{"compound": "rhombohedral Mo2O3", "space_group": "R-3c", "system": "temperature: 300", "method": "Boltzmann equation in r²SCAN+U", "remark": "without scattering by spins", "average lattice thermal conductivity at 300 K (r2SCAN+U) [W m-1 K-1]": 29.9, "κ_lat along the lowest-conductivity axis (T = 300 K, BTE, r²SCAN+U) [W m-1 K-1]": 24.39, "r2SCAN+U Boltzmann-transport phonon thermal conductivity anisotropy factor (highest/lowest direction) at T = 300 K": 1.68}
{"compound": "MgNiO2", "space_group": "R-3m", "system": "temperature: 300", "method": "Boltzmann equation in r²SCAN+U", "remark": "without scattering by spins", "average lattice thermal conductivity at 300 K (r2SCAN+U) [W m-1 K-1]": 25.2, "κ_lat along the lowest-conductivity axis (T = 300 K, BTE, r²SCAN+U) [W m-1 K-1]": 21.80, "r2SCAN+U Boltzmann-transport phonon thermal conductivity anisotropy factor (highest/lowest direction) at T = 300 K": 1.23}
{"compound": "tetragonal Al2FeO4", "space_group": "I41/amd", "system": "temperature: 300", "method": "Boltzmann equation in r²SCAN+U", "remark": "without scattering by spins", "average lattice thermal conductivity at 300 K (r2SCAN+U) [W m-1 K-1]": 14.9, "κ_lat along the lowest-conductivity axis (T = 300 K, BTE, r²SCAN+U) [W m-1 K-1]": 13.59, "r2SCAN+U Boltzmann-transport phonon thermal conductivity anisotropy factor (highest/lowest direction) at T = 300 K": 1.14}
{"compound": "orthorhombic Cu2O5Pr2", "space_group": "Pbam", "system": "temperature: 300", "method": "Boltzmann equation in r²SCAN+U", "remark": "without scattering by spins", "average lattice thermal conductivity at 300 K (r2SCAN+U) [W m-1 K-1]": 2.40, "κ_lat along the lowest-conductivity axis (T = 300 K, BTE, r²SCAN+U) [W m-1 K-1]": 1.98, "r2SCAN+U Boltzmann-transport phonon thermal conductivity anisotropy factor (highest/lowest direction) at T = 300 K": 1.58}
{"compound": "Mg15NiO16", "space_group": "R-3m", "system": "temperature: 300", "method": "Boltzmann equation in r²SCAN+U", "remark": "without scattering by spins", "average lattice thermal conductivity at 300 K (r2SCAN+U) [W m-1 K-1]": 27.4}
{"compound": "orthorhombic Mo2O11P2", "space_group": "Fmm2", "system": "temperature: 300", "method": "Boltzmann equation in r²SCAN+U", "average lattice thermal conductivity at 300 K (r2SCAN+U) [W m-1 K-1]": 1.56, "κ_lat along the lowest-conductivity axis (T = 300 K, BTE, r²SCAN+U) [W m-1 K-1]": 1.07, "r2SCAN+U Boltzmann-transport phonon thermal conductivity anisotropy factor (highest/lowest direction) at T = 300 K": 2.21, "mean relative phonon linewidth at 300 K (BTE, r2SCAN+U) [%]": 7.49, "wave-like tunneling fraction of the lattice thermal conductivity at 300 K from the Boltzmann transport equation with r2SCAN+U [%]": 39.63}
{"compound": "tetragonal MgO2V", "space_group": "P4/mmm", "system": "temperature: 300", "method": "Boltzmann equation in r²SCAN+U", "remark": "without scattering by spins", "average lattice thermal conductivity at 300 K (r2SCAN+U) [W m-1 K-1]": 41.1, "κ_lat along the lowest-conductivity axis (T = 300 K, BTE, r²SCAN+U) [W m-1 K-1]": 35.80, "r2SCAN+U Boltzmann-transport phonon thermal conductivity anisotropy factor (highest/lowest direction) at T = 300 K": 1.22}
{"compound": "rhombohedral Mg4O5V", "space_group": "R-3m", "system": "temperature: 300", "method": "Boltzmann equation in r²SCAN+U", "remark": "without scattering by spins", "average lattice thermal conductivity at 300 K (r2SCAN+U) [W m-1 K-1]": 26.3, "κ_lat along the lowest-conductivity axis (T = 300 K, BTE, r²SCAN+U) [W m-1 K-1]": 16.80, "r2SCAN+U Boltzmann-transport phonon thermal conductivity anisotropy factor (highest/lowest direction) at T = 300 K": 1.84}
{"compound": "orthorhombic O4PtTi", "space_group": "Cmmm", "system": "temperature: 300", "method": "Boltzmann equation in r²SCAN+U", "average lattice thermal conductivity at 300 K (r2SCAN+U) [W m-1 K-1]": 28.7, "κ_lat along the lowest-conductivity axis (T = 300 K, BTE, r²SCAN+U) [W m-1 K-1]": 18.57, "r2SCAN+U Boltzmann-transport phonon thermal conductivity anisotropy factor (highest/lowest direction) at T = 300 K": 2.61, "mean relative phonon linewidth at 300 K (BTE, r2SCAN+U) [%]": 1.83, "wave-like tunneling fraction of the lattice thermal conductivity at 300 K from the Boltzmann transport equation with r2SCAN+U [%]": 1.34}
{"compound": "Mg8Ni5O14", "space_group": "P-1", "system": "temperature: 300", "method": "Boltzmann equation in r²SCAN+U", "remark": "without scattering by spins", "average lattice thermal conductivity at 300 K (r2SCAN+U) [W m-1 K-1]": 10.68, "κ_lat along the lowest-conductivity axis (T = 300 K, BTE, r²SCAN+U) [W m-1 K-1]": 10.06, "r2SCAN+U Boltzmann-transport phonon thermal conductivity anisotropy factor (highest/lowest direction) at T = 300 K": 1.12}
{"compound": "orthorhombic HfO4V", "space_group": "Pca21", "system": "temperature: 300", "method": "Boltzmann equation in r²SCAN+U", "remark": "without scattering by spins", "average lattice thermal conductivity at 300 K (r2SCAN+U) [W m-1 K-1]": 2.90, "κ_lat along the lowest-conductivity axis (T = 300 K, BTE, r²SCAN+U) [W m-1 K-1]": 2.50, "r2SCAN+U Boltzmann-transport phonon thermal conductivity anisotropy factor (highest/lowest direction) at T = 300 K": 1.33}
{"compound": "SrNi7Al6O18", "space_group": "P-1", "system": "temperature: 300", "method": "Boltzmann equation in r²SCAN+U", "remark": "without scattering by spins", "average lattice thermal conductivity at 300 K (r2SCAN+U) [W m-1 K-1]": 4.45, "κ_lat along the lowest-conductivity axis (T = 300 K, BTE, r²SCAN+U) [W m-1 K-1]": 3.87, "r2SCAN+U Boltzmann-transport phonon thermal conductivity anisotropy factor (highest/lowest direction) at T = 300 K": 1.37}
{"compound": "monoclinic Cs5NiO4", "space_group": "P21/c", "system": "temperature: 300", "method": "Boltzmann equation in r²SCAN+U", "remark": "without scattering by spins", "average lattice thermal conductivity at 300 K (r2SCAN+U) [W m-1 K-1]": 0.32, "κ_lat along the lowest-conductivity axis (T = 300 K, BTE, r²SCAN+U) [W m-1 K-1]": 0.27, "r2SCAN+U Boltzmann-transport phonon thermal conductivity anisotropy factor (highest/lowest direction) at T = 300 K": 1.44}
{"compound": "rhombohedral MnNi4O5", "space_group": "R-3m", "system": "temperature: 300", "method": "Boltzmann equation in r²SCAN+U", "remark": "without scattering by spins", "average lattice thermal conductivity at 300 K (r2SCAN+U) [W m-1 K-1]": 22.3, "κ_lat along the lowest-conductivity axis (T = 300 K, BTE, r²SCAN+U) [W m-1 K-1]": 22.19, "r2SCAN+U Boltzmann-transport phonon thermal conductivity anisotropy factor (highest/lowest direction) at T = 300 K": 1.01}
{"compound": "trigonal Be2CrCuO4", "space_group": "P-3m1", "system": "temperature: 300", "method": "Boltzmann equation in r²SCAN+U", "remark": "without scattering by spins", "average lattice thermal conductivity at 300 K (r2SCAN+U) [W m-1 K-1]": 79.7, "κ_lat along the lowest-conductivity axis (T = 300 K, BTE, r²SCAN+U) [W m-1 K-1]": 51.49, "r2SCAN+U Boltzmann-transport phonon thermal conductivity anisotropy factor (highest/lowest direction) at T = 300 K": 1.82}
{"compound": "monoclinic O4SrW", "space_group": "P21/c", "system": "temperature: 300", "method": "Boltzmann equation in r²SCAN+U", "average lattice thermal conductivity at 300 K (r2SCAN+U) [W m-1 K-1]": 1.16, "κ_lat along the lowest-conductivity axis (T = 300 K, BTE, r²SCAN+U) [W m-1 K-1]": 0.89, "r2SCAN+U Boltzmann-transport phonon thermal conductivity anisotropy factor (highest/lowest direction) at T = 300 K": 1.50, "mean relative phonon linewidth at 300 K (r2SCAN+U) [%]": 3.8, "wave-like tunneling fraction of the lattice thermal conductivity at 300 K from the Boltzmann transport equation with r2SCAN+U [%]": 43.34, "measured": "O4SrW (I41/a): thermal conductivity 3 W/(m K) (single crystal, 298 K)"}